With HSE06 hybrid DFT, we obtain for B substituting for the Si of a Si dangling bond with three N back-bonds near the interface of Si3N4 on the polar faces of GaN (1.0 Å inside the a-Si3N4 layer, measured from interface 2 with the N-face (000-1) of GaN) (remark: one site in one model; shallow levels aren't counted) a stable charge state across the GaN band gap of 0.00 e.